First-principles data

Within PBE0-D3(BJ)//ωB97X-D3(BJ), the gas-phase dissociative ionization e⁻ + AsH2(OMe) → AsH2 + OCH3⁺ (rearranged) + 2 e⁻ (remark: not checked against measurements) is found to have a reaction threshold energy from thermochemistry at 0 K of 10.02 eV.

Within CCSD(T)//ωB97X-D3(BJ), the electron-induced loss of a singly charged iodine cation from gas-phase RuI3 leaving neutral RuI2 and 2 free electrons (remark: not checked against measurements; includes a large, rough spin-orbit shift) is found to have a reaction threshold energy from thermochemistry at 0 K of 11.88 eV.

the gas-phase ion-pair formation e⁻ + Sn(NHMe)(NEtMe) → Sn(NHMe)⁻ + NEtMe⁺ (rearranged) + e⁻ was studied in r2SCAN-D4//ωB97X-D3(BJ) (remark: not checked against measurements), where its reaction threshold energy from thermochemistry at 0 K equals 7.12 eV.

Within PBE0-D3(BJ)//ωB97X-D3(BJ), the gas-phase dissociative electron attachment e⁻ + WF5(OSiMe3) → WF4(OSiMe3) + F⁻ (remark: not checked against measurements) is found to have a reaction threshold energy from thermochemistry at 0 K of 1.74 eV.

the ZrBr2⁺ + O + 2e⁻ channel in electron ionization of gaseous ZrOBr2 was studied in B2GP-PLYP-D3(BJ)//ωB97X-D3(BJ) (remark: not checked against measurements), where its reaction threshold energy from thermochemistry at 0 K equals 14.83 eV.

the gas-phase dissociative ionization e⁻ + 4-CF3C6H4NH2 → C6H6N (SMILES Nc1cc[c]cc1) + CF3⁺ + 2 e⁻ (parent molecule: 4-(trifluoromethyl)aniline) was studied in r2SCAN-D4//ωB97X-D3(BJ), where its reaction threshold energy from thermochemistry at 0 K equals 13.62 eV.

Within CCSD(T)//ωB97X-D3(BJ), the gas-phase DEA reaction InHCl2 + e⁻ → InHCl⁻ + Cl (remark: not checked against measurements) is found to have a reaction threshold energy from thermochemistry at 0 K of 1.69 eV.

Within B2GP-PLYP-D3(BJ)//ωB97X-D3(BJ), the gas-phase dissociative ionization e⁻ + SiFBr2I → SiFBrI⁺ + Br + 2 e⁻ (remark: not checked against measurements) is found to have a reaction threshold energy from thermochemistry at 0 K of 11.49 eV.

the gas-phase dissociative ionization e⁻ + HfOBr2 → HfBr2⁺ + O + 2 e⁻ was studied in ωB97M-V//ωB97X-D3(BJ) (remark: not checked against measurements), where its reaction threshold energy from thermochemistry at 0 K equals 14.73 eV.

the gas-phase dissociative ionization e⁻ + Ni(NMe2)2 → Ni(NMe2)⁺ + NMe2 + 2 e⁻ was studied in B2GP-PLYP-D3(BJ)//ωB97X-D3(BJ) (remark: not checked against measurements; a ground state's spin is unsure), where its reaction threshold energy from thermochemistry at 0 K equals 9.17 eV.

Within PBE0-D3(BJ)//ωB97X-D3(BJ), the gas-phase dissociative ionization e⁻ + MeOCH2CH2OMe → CH3OCH2CH2 + OCH3⁺ (rearranged) + 2 e⁻ (parent molecule: 1,2-dimethoxyethane) is found to have a reaction threshold energy from thermochemistry at 0 K of 10.73 eV.

Within ωB97M-V//ωB97X-D3(BJ), the gas-phase dissociative electron attachment e⁻ + Ir(allyl)(CO) → Ir(CO)⁻ + allyl (remark: not checked against measurements; unsure, as CCSD(T) disagrees) is found to have a reaction threshold energy from thermochemistry at 0 K of 1.99 eV.